Simulation summary

compound	case	theory	remark	ionization potential (IP) [eV]
MoO3	sheet, +2.4% biaxial strain in its plane	DFT (PBEsol)	-	8.61
Sn2GeS6	two-dimensional crystal	DFT (PBE)	-	6.69
InGaSe2	two-dimensional crystal, biaxial strain ε∥ = -0.75%	HSE06 hybrid DFT	doubtful	6.54
Sb2Te3	two-dimensional crystal	DFT (PBE)	-	5.01
In3Ga5Se8	two-dimensional crystal, biaxial strain ε∥ = +2%	DFT (PBE)	-	5.70
InGaSSe	two-dimensional crystal, biaxial strain ε∥ = +0.5%	MS2	doubtful	6.04
CdBiO2Cl	sheet	DFT (PBE)	-	6.83
ScSbTe3	sheet	DFT (PBEsol)	-	5.28
Mo2S3Se	two-dimensional crystal, biaxial strain ε∥ = -1%	DFT-LDA	doubtful	5.75
Bi2Se2Te	two-dimensional crystal, biaxial strain ε∥ = +1.6%	r2SCAN meta-GGA	-	6.18
SnGeS2Se2	sheet	HSE06 hybrid DFT	doubtful	6.74
SnPtSe4	two-dimensional crystal, biaxial strain ε∥ = +2.25%	rVV10	-	5.67
Sb2SeTe2	sheet	DFT (PBEsol)	doubtful	4.94
WCrO6	sheet	DFT (PBE)	doubtful	7.72
WSTe	sheet	DFT (PBEsol)	doubtful	4.43
SnGeAs4Se8	two-dimensional crystal	HSE06 hybrid DFT	doubtful: the step to a band edge, which was taken from another method's bands, may not hold here	5.41